Computed values

Task: estimate the HSE06 hybrid DFT result for the Bi_Se defect (next to 3 Cd and 1 Ga) in AgCd2GaS2Se2 (space group Cm) (1 in 8) (remark: doubtful: the moment doesn't fit the electron count, so bands are partly filled on this k-mesh).
Answer: calculated electronic gap between occupied and empty levels 0.000 eV, total spin moment per cell 0.500 μB and largest local spin magnetic moment μ_spin 0.170 μB

Task: estimate the r²SCAN-L result for a neutral Sb vacancy in Sc10Sn3Sb3 (space group P-62m) (32-atom cell).
Answer: density of states within about 0.4 eV of the Fermi energy 0.936 states/eV per atom

Q: What does TPSSh give for the neutral V_K defect (site 3 of 3) in RbK3Ag2Sb2 (space group Pm) (32-atom cell)?
A: The calculated maximum gap around the Fermi energy is 1.284 eV and the largest local spin magnetic moment μ_spin is 0.124 μB.

Q: What does r2SCAN meta-GGA give for the (010) Cs2Cd2SPo2 surface (space group C2/m) (7.1 Å film)?
A: The IP is 4.4 eV.